| compound | symmetry | method | result |
|---|---|---|---|
| Mo3B4 | Immm | r2SCAN meta-GGA | DOS near E_F (about ±0.2 eV) 0.418 states/eV per atom |
| cubic Si3Bi4 | P-43m, No. 215 | GGA-PBEsol | aggregate compressional wave velocity V_P 3.058 km/s; v_t (polycrystal) 1.584 km/s; Debye temperature from elastic constants 169.1 K |